First-principles data

MoTiCN [No. 123] / GGA-PBEsol / bulk modulus K 324 GPa
In4AuLiBa2 [No. 38] / HLE17 / calculated bandgap 0.00 eV